r2SCAN ΔSCF on r2SCAN+rVV10 geometries gives a C atom (in C2H5Al; bonded to 2 H, C and Al) of the adsorbed product of the step O-H* + O-AlEt2* → (O)2AlEt* + C2H6 (earlier: AlEt3 monomer binds at O-H and loses Et as C2H6) on hydroxylated alpha-phase Al2O3 (0001) with 15.3 × 10¹⁴ bridging OH groups per cm² (areal coverage of 0.73 per square nanometer) (remark: not checked against measurements; the product may have lower forms) a binding-energy shift ΔE_B of the C 1s level relative to C with 2 H, C and Al as neighbors in gaseous Et3Al of -1.56 eV and a C 1s ΔBE (initial state) relative to C bonded to Al, C and 2 H in gaseous AlEt3 of -0.94 eV.
DD-PBE0 on HSE06 geometries predicts that an Os substitutional on Ga (Os(Ga)) in GaN (charge +3, spin 1, about C3v symmetry, nucleus: N with 1 Os at 1.88 Å and 3 Ga at 2.08 Å, 1.88 Å from the atom with the most spin) has a ¹⁴N isotropic hyperfine coupling constant of 0.88 MHz, an axial part b of the ¹⁴N hyperfine interaction (A∥ = a_iso + 2b) of -2.59 MHz, a quadrupolar coupling constant C_Q for nitrogen-14 of 1.24 MHz and a N↑ − N↓ in the atom's Voronoi cell of 0.168 electrons.
ωB97M-V with measured sublimation enthalpies and rev-vdW-DF2's formation energy of the solid predicts that the reaction NbCp(CO)4(g) + 10/3 SiH2I2(g) → NbSi2(s) + 5/3 CH3CCH(g) + 4/3 SiI2(g) + 4 CO(g) + 1/2 H2(g) + 4 HI(g) (remark: this method missed its lab check) has a reaction enthalpy ΔH at T = 298 K of 6.24 eV.
r2SCAN on HSE06 geometries predicts that the Y–Si complex (Y(Ge)–Si(Ge)) in α-quartz GeO2 (defect charge 0, electron spin 1/2, point symmetry ~C1) (remark: a lower, rearranged state exists) has an integrated spin density summed over all Ge sites of -0.01 electrons, an integrated spin density summed over all O sites of 1.02 electrons, an integrated spin density summed over all Si sites of 0.00 electrons and an integrated spin density summed over all Y sites of -0.01 electrons.
a mean-field microkinetic model on optB88-vdW//rev-vdW-DF2 (worse than guessing on published processes) gives thermal Ru ALD on Ru(10-11) using Ru(C6H6)(chd) followed by O2 (doses: 10 Pa for 2 s then 100 Pa for 10 s, with 5 s purges, chd: 1,3-cyclohexadiene) (remark: this model missed its lab check; the model has no sink for the precursor's carbon, so any that stays limits growth; saturation is unsure, as dense layers rebuild the surface) a low-temperature edge of the ALD window for temperatures scanned from 50 to 400 °C of 325 °C.
HSE06 ΔSCF on r2SCAN geometries predicts that the Ge–Ge complex (Ge(Y)–Ge(Y)) in cubic Y2O3 (charge 0, on the Y site with 6 O at 2.25 to 2.33 Å and the Y site with 6 O at 2.28 Å, atom: O with 1 Ge at 1.77 Å and 2 Y at 2.38 to 2.47 Å, 1.8 Å from the defect) (remark: such values missed their lab check) has an O 1s binding energy shift with respect to the pristine bulk of 0.49 eV.
optB88-vdW//rev-vdW-DF2 predicts that the reaction NiCl* + H* → Ni* + HCl* on Ni/Si-terminated NiSi(010) (axes b < a < c) (remark: the same calculation in rev-vdW-DF2 missed its lab check; the surface itself rearranges) has an energy barrier measured from the isolated adsorbed reactants of 1.60 eV.
r2SCAN gives Mg(i) migration in Ni3Si [Pm-3m, cubic] a q_Bader(Mg) at the transition state of 1.54 e, a magnetic moment of Mg at the transition state of 0 Bohr magnetons, a saddle-point relaxation volume of 25.0 Å³, a minimum Mg-Ni distance at the transition state of 2.13 angstrom and a minimum Mg-Si distance at the transition state of 2.35 angstrom.
PBEsol gives a periodically ordered alloy containing 1 Si_Ge per 32 Ge lattice sites in Ge [Fd-3m, cubic] (modeled as electrically neutral Ge31Si in a I-43m cell) an average cell edge a reduced to the host unit cell of 5.665 angstrom.
PBEsol ΔSCF on r2SCAN+rVV10 geometries predicts that a C atom (bonded to H, O and 2 C) of intact adsorbed AlMe2(OiPr) on adsorbate-free Cu(111) (areal coverage of 0.67 per square nanometer) (remark: its lab check passed, but had no case like this) has a C 1s BE (vs. E_F, one-point calibration to experiment) of 286.10 eV.
r2SCAN predicts that interstitial Ni in amorphous SiBCN containing 8% H (charge state 0, ground-state site in each structural model, averaged over models) (remark: the glass is a bond-switching model; the guest binds to a flaw of the glass in some cells) has a net Bader charge of Ni of 0.22 e and a spin moment of the whole cell (N↑ − N↓) of 0.0 Bohr magnetons.
rev-vdW-DF2 gives N diffusion toward the bulk at the Sc-terminated ScSi(010) surface (c < a < b setting, N overlayer of 10.3 nm⁻² (6/cell), least-bound adatom moving from its lowest-energy surface site to its lowest-energy site at depth ≤ 2.15 Å, the rest remaining on the surface) (remark: not checked against measurements) an overall electronic energy barrier (w/o ZPVE) of 1.71 eV, a zero-point energy (ZPE) contribution to the activation barrier of -0.02 eV and a kinetic prefactor (300 °C) of 7.2e+12 s⁻¹.
LAK with a full core hole on r2SCAN geometries gives an O atom (neighbours Zn at 1.93 Å (which has 4 O), Zn at 1.95 Å (3 O), Ga at 1.96 Å (4 O), Zn at 1.97 Å (4 O); 2.86 Å from the defect) at an O vacancy (charge +2; the missing O was bonded to 4 Zn; nearest metals Zn at 2.4 Å, Zn at 2.5 Å, Zn at 2.5 Å, Zn at 2.7 Å and Zn at 3.6 Å) in amorphous Ga-Zn mixed oxide with a molar Ga-to-Zn ratio of 1:5 (1 eV smearing, energy calibration from the experimental ZnO peak position) (remark: not checked against measurements; a learned potential made the glass) a cross section at the 1st of 5 maxima in the O K-edge NEXAFS spectrum of 0.93 Mb, a X-ray absorption cross-section σ at the 2nd of 5 O K-edge peaks of 1.08 Mb, a photoabsorption cross-section σ at the 3rd of 5 O K-edge peaks of 0.92 Mb, an O K-edge NEXAFS peak height (absolute cross section, 4th of 5 peaks) of 0.44 Mb and an O K-edge NEXAFS peak height (absolute cross section, 5th of 5 peaks) of 0.50 Mb.
ωB97X-D3(BJ) gives the gas-phase NiCl2 + SiCl3 abstraction product complex before separation into NiCl and SiCl4 (doublet spin state) a ΔS with respect to the free reactants at 298 K and 1 bar of -151.0 J/(mol K), a Ni–Cl bond length (additional bond between the reactants) of 2.40 angstrom, a Mayer bond order of the extra nickel–chlorine bond connecting the two reactant fragments of 0.32, a Ni–Si bond length (additional bond between the reactants) of 2.51 angstrom, a Mayer bond order of the extra nickel–silicon bond connecting the two reactant fragments of 0.27 and a net Hirshfeld charge on the first reactant moiety of -0.29 e.
rev-vdW-DF2 gives the band of the antisymmetric W-F stretch of F bonded to W (mixed with the W-O stretch of OH bonded to Ga and W; the lower in wavenumber of 2 such; one mode per cell) at the reacting site after the step O-WF5* + H2O → O-WF4(OH)* + HF (earlier: WF6 binds at O-H and loses F as HF) on a-InGaZnO4 (6.9 OH/nm²) (1.2 nm² per periodic cell) (remark: one small patch, and a learned potential made the glass; the product may have lower forms) an avg. bond length (stretching bonds) of 1.937 angstrom.
r2SCAN gives a Ga atom (bonded to 5 O; 3.52 Å from the defect) at an O vacancy (charge +2; the missing O was bonded to 3 In and 1 Ga; nearest metals In at 2.3 Å, Ga at 2.4 Å, In at 2.5 Å, In at 3.2 Å and Ga at 3.5 Å) in amorphous In-Ga mixed oxide with a molar In-to-Ga ratio of 2:1 (remark: not checked against measurements; a learned potential made the glass; without the cell's charged background, about 0.2 eV higher per unit of positive charge; with the core hole its sign may differ) an initial-state chemical shift of the Ga 1s binding energy from its mean in the defect-free film of 0.33 eV and a defect-induced initial-state shift in the Ga 1s binding energy of the same atom of 0.29 eV.
CCSD(T)//ωB97X-D3(BJ) predicts that the gas-phase ion-pair formation e⁻ + TeH(NEt2) → Te(NEt2)⁺ + H⁻ + e⁻ (remark: not checked against measurements; a ground state's spin is unsure) has a thermochemical threshold E_th(0 K) of 8.98 eV.
ωB97M(2) with measured sublimation enthalpies and rev-vdW-DF2's formation energy of the solid predicts that the reaction Ti(N(CH3)2)4(g) + 3 AlH3(N(CH3)3)(g) → Al3Ti(s) + 3 N(CH3)3(g) + 4 CH3NCH2(g) + 13/2 H2(g) (remark: the same calculation in ωB97M-V missed its lab check) has a reaction enthalpy ΔH at T = 298 K of 4.70 eV.
B3LYP-D4/C-PCM predicts that the third transition state in the aqueous cleavage of the In-O bond of In(OH)2(H2O)-OZn(OH)(H2O)2 (a cluster model of an oxide of In, Ga, Zn or Sn, such as IGZO or ITO) by oxalic acid (3 further explicit waters, etchant at 1 mol/L, a path on which the metal first binds the new group; at this point: In-O breaks and H transfer) has an In–O_LG distance (LG: leaving group) of 2.503 angstrom and an absolute value of the imaginary frequency of 915 cm⁻¹.
rev-vdW-DF2//r2SCAN+rVV10 predicts that the etch step (*N)Si(OH)3 + H2O(g) → *NH + Si(OH)4(g) (H2O breaking the last Si-N back bond, with a neighbouring group of the surface as the proton's relay; once the site has reacted with 2 H2O) on amorphous Si3N4 with 4.3 NH2 and 4.3 NH per nm² (at the Si that starts bonded to O at 1.62, O at 1.64, O at 1.64 and N at 1.75 Å, whose 1.75 Å bond breaks, 1.16 nm² cell) (remark: r2SCAN+rVV10 missed its lab check on barriers; its edge-sharing tetrahedra may be unusually reactive; one patch of a glass that a learned potential made; one site of one small amorphous model; the surface is metastable, as it has a lower form) has an E_a (from the adsorbed state) of 1.31 eV, a transition state energy E_TS referenced to the free reactants of 0.76 eV, a reverse barrier from the adsorbed products of 1.60 eV and an overall energy barrier (largest increase from any state to a subsequent one, including desorption) of 1.31 eV.
r2SCAN+rVV10 predicts that the reaction Si-O + HCl → Si-Cl + H-O of one molecule with one Si-O bond in amorphous HfSiO4 (at one 1.65 Å bond picked as typical, with the attacked Si bonded to 4 O, and the leaving O to 1 Si and 2 Hf at angles of 125° and 137° to the bond) (remark: a learned potential made the glass) has a zero-point contribution to the precursor-state energy (referenced to the gas-phase molecule and pristine glass) of 0.08 eV.
PBEsol gives ZrN [Fm-3m] (under a constant hydrostatic pressure of 8 GPa, in shear on (110) along [1-10], other stresses relaxed, stress and strain counted from the hydrostatic state) (remark: not checked against measurements; in r2SCAN an instability sets in before the peak) a theoretical shear strength at the first true-stress peak of 33.3 GPa and an engineering shear strain γ_m corresponding to the stress maximum of 21 %.
PBE0-D3(BJ) on r2SCAN+rVV10 geometries gives the reaction La-O + H2S → La-SH + H-O of one molecule with one La-O bond in amorphous La2Si2O7 (at one 2.43 Å bond picked as typical, with the attacked La bonded to 6 O, and the leaving O to 1 Si and 2 La at angles of 116° and 136° to the bond) (remark: not checked against measurements; a learned potential made the glass; other bonds change too; the search is unsure in glasses with a metal) an E(pre-reaction complex) − E(empty glass) − E(free molecule) of 0.65 eV.
PBEsol (partly with r2SCAN force constants) + T-matrix and Boltzmann transport gives a Pt interstitial (Pt(i)) in zinc-blende GeSi [F-43m, cubic] (ordered host, 1×10²⁰ defects per cm³ in charge state 0) (remark: the same calculation in r2SCAN missed its lab check; may not be converged in the phonon mesh; from a small supercell, whose images affect the defect strongly; the real, disordered material conducts heat much less well; rough, as an atom is too loosely held to be harmonic) a κ_L at 200 K of 34.3 W/m·K, a κ_L at 400 K of 22.1 W/m·K and a κ_L at 600 K of 17.2 W/m·K.
rev-vdW-DF2 gives an ordered monolayer of the carboxylic acid C12H25NO2 (R-COOH → RCOO* + ½ H2, R = 11-aminoundecyl) on bare Ni(111) substrate (molecules packed at 5.5 per nm², 2 to a cell) (remark: this kind of calculation missed its lab check) a monolayer thickness (top atom of the uncoated surface to top atom of the molecules, excluding H) of 16.7 angstrom.
PBEsol + Kubo-Greenwood predicts that randomly placed Ta atoms on Al sites in Al [Fm-3m] (12.0 per 100 lattice sites, atoms at rest, averaged over directions) has a residual electrical resistivity of 72.7 μΩ·cm and a residual resistivity per unit defect concentration of 6.0 μΩ cm per % of sites.
rev-vdW-DF2 gives the splitting of surface-bound SiH3Cl into adsorbed SiH2Cl and one hydrogen adatom on the silicon-terminated (112) face of tetragonal MoSi2 precovered with 6.5 bromine atoms per square nanometer (slab cell with a surface area of 1.24 nm²) (remark: this method missed its lab check on clean surfaces' barriers; the surface itself rearranges; the layer rearranges into a higher form than its reference, and a lower one may exist; the layer has a lower arrangement that the search missed; the barrier may be too high, as the path starts above the reactants' lowest state) an E_a,rev (from separately adsorbed products) of 0.89 eV.
RPBE at r2SCAN's lattice predicts that a S substitutional on O (S(O)) in monoclinic HfO2 (charge +2, at a 3-fold site of O, C1 symmetry, atom: the defect's S, with 1 O and 3 Hf as neighbours) has a highest local vibrational mode (LVM) frequency with only this atom allowed to move of 442 cm⁻¹.
r2SCAN predicts that interfacial Sb in the Cu(111)/Ti-TiN(111) coincidence interface (Ti-terminated TiN) (most compressed Cu site, solute density 1/0.66 nm⁻², coincidence cell 4:3, twist 30°, ε(TiN) = -2.4%, -2.4%) (remark: not checked against measurements; an idealized interface, with no sites tried inside the TiN) has an E_seg relative to a substitutional site in bulk Cu (negative if bound) of -0.04 eV.
r2SCAN on HSE06 geometries predicts that a Co substitutional on Hf (Co(Hf)) in HfZrO4 [Pc, monoclinic] (polar orthorhombic phase, Hf and Zr in alternate (001) planes, charge 0, spin 5/2, about C1 symmetry, nucleus: Co with 6 O at 1.96 to 2.09 Å, part of the defect and with the most spin) (remark: transition-metal guests' couplings missed their lab check; a lower, rearranged state exists; the orbital term is left out, and may be large; in a test radical the isotropic part was over 25% off the all-electron value) has a ⁵⁹Co isotropic hyperfine parameter a of -125 MHz and a ⁵⁹Co anisotropic HFCC T (A_∥ = a_iso + 2T) of 23.6 MHz.
rev-vdW-DF2 gives the saddle-point configuration for an inward H hop at the (Si,Ti)-terminated Ti5Si3(0001) surface (2.1 hydrogen atoms nm⁻², on the path linking the energetically preferred shallow (≤ 2.15 Å) and deeper (2.15–4.3 Å) subsurface positions) a largest atomic displacement in the host lattice of 0.08 angstrom and an elastic strain energy stored in the host lattice of 0.06 eV.
HSE06 predicts that a regular Ge-Ge bond with added 2 H near the interface of GeO2 on Ge(001) (model 2) (0.0 Å on the germanium side of interface no. 1) (remark: one site in one model; the defect moves or rebonds away from this site; not checked against measurements) has a passivation reaction energy ΔE_r (products minus reactants, H2 molecules as the atom reservoir, E_F at mid-gap of Ge) of -0.22 eV.